Formula; Symmetry; Method; Remark; Enthalpy of formation [eV per atom]
Pb4CdTe5; I4/mmm; WC; doubtful: it includes the strain energy of another functional's geometry; -0.34